We ran r²SCAN+rVV10 on a surface Al atom (bonded to 3 N; 1.9 Å below the adsorbate-free surface's top heavy atom) beside intact adsorbed ZnEt2 on AlN(0001) with 0.75 F per top-layer Al atom (adsorbed at an areal density of 1.00/nm²) (remark: the slab has an unscreened polarization field; at best metastable, as a reacted form is lower; a bond of the surface opens) and found that its distance from Al to its nearest bonded N neighbour is 1.84 Å and its longest Al–N bond length is 1.85 Å.

When an O atom (neighbours Ga at 1.82 Å (which has 4 O), Ga at 1.93 Å (5 O), Ga at 1.95 Å (5 O)) in Ga2O3 with an amorphous structure (quenched structure 8, no defects, broadening of 1 eV, energy axis shifted so the ZnO peak matches experiment) is calculated with r²SCAN with a full core hole (remark: such values missed their lab check; a learned potential made the glass), the rising-edge energy at 0.25 Mb in the O K-edge absorption spectrum is 532.55 eV, the centroid energy of the O K-edge absorption spectrum between 528 and 548 eV is 539.03 eV, the energy of the 1st of 3 peaks in the oxygen K-edge X-ray absorption spectrum is 535.6 eV, the O K-edge photoabsorption peak location (no. 2 of 3) is 539.5 eV and the energy of the 3rd of 3 absorption maxima at the oxygen K edge is 542.6 eV.

When an ordered monolayer of the alkyne C12H5F17 (R-C≡CH → RCC* + ½ H2, R = 1H,1H,2H,2H-perfluorodecyl) on bare TiN(100) surface (Γ = 2.8 molecules nm⁻², 1/cell) is calculated with optB88-vdW on rev-vdW-DF2 geometries (remark: this kind of calculation missed its lab check; such changes were mostly too negative; noisy by about 0.05 eV), the work function shift relative to the uncoated surface is 1.55 eV.

When the band of the O-H stretch of OH bonded to Si and Zr (one mode per cell) at the reacting site before the step Zr-O-H* + HfCl4 → Zr-O-HfCl3* + HCl (earlier: ZrCl4 binds at O-H and loses Cl as HCl, then H2O replaces the grafted group's Cl with OH, releasing HCl (three times)) on α-cristobalite SiO2(101) surface with 4.9 single silanol groups per nm² (cell area 1.6 nm²) is calculated with r²SCAN+rVV10, the average length of the stretching bonds is 0.969 Å and the longitudinal interatomic force constant (Cartesian IFC) of the bond is 46.5 eV/Å².

We ran PBEsol on an individual Pd atom on the (111) surface of Pt (remark: the same calculation in r2SCAN+rVV10 missed its lab check on metal adatoms) and found that its ΔE_ads from the free atom (negative = exothermic) is -3.669 eV.

When a Co atom occupying a Ti lattice site (Co_Ti) in rutile (titanium dioxide) (charge -1, spin 2, about D2h symmetry, nucleus: Co with 6 O at 1.97 to 2.01 Å, part of the defect and with the most spin) is calculated with PBEsol on HSE06 geometries (remark: transition-metal guests' couplings missed their lab check; the ground state is unsure; the orbital term is left out, and may be large), the ⁵⁹Co Fermi contact coupling constant is -124 MHz and the axial hyperfine interaction constant b for Co-59 (A∥ = a + 2b) is 39.1 MHz.

We ran r²SCAN on PBEsol geometries on amorphous solid Ru45W30C25 (from a melt-quench simulation) (remark: some light atoms bonded to each other; a learned potential made the glass) and found that its estimated proportion of the projected density of states (PDOS) at EF due to Ru is 67 %, its estimated proportion of the projected density of states (PDOS) at EF due to W is 30 % and its estimated proportion of the projected density of states (PDOS) at EF due to C is 3 %.

When a gain peak (mostly the C-H stretch of CH bonded to two C and Ru; the lower in wavenumber of 2 such) in the infrared difference spectrum (after less before, reacting groups only, field normal to the surface, 20 cm-1 line width) of the step O-H* + Ru(EtCp)(dmpd) → O-Ru(EtCp)* + Hdmpd (dmpd = 2,4-dimethylpentadienyl) on hydroxylated monoclinic HfO2(-111), with 2.3 terminal OH and 2.3 bridging OH per nm² (1.3 nm² cell) is calculated with r²SCAN+rVV10 (remark: such values missed their lab check in r2SCAN+rVV10; the product may have lower forms), the harmonic wavenumber is 3192 cm-1.